DFT results

With HSE06 at r2SCAN's lattice, we obtain for substitutional B on the Ga site complexed with substitutional As on the N site in gallium nitride (GaN) (q = 0, point group Cs) a mean distance from B to 3 N neighbours (for the defect's B) of 1.633 Å.